Simulation summary

* SbS (P-3m1), Si substituting for Sb (site 2 of 3), 1 in 24: r²SCAN+D3(BJ) (remark: doubtful: it includes the strain energy of another functional's geometry) substitution energy E<sub>sub</sub> 0.0 eV
* NbWMn4 (F-43m), Mo substituting for W, 1 in 4: r2SCAN meta-GGA (remark: doubtful) substitution energy E<sub>sub</sub> 0.1 eV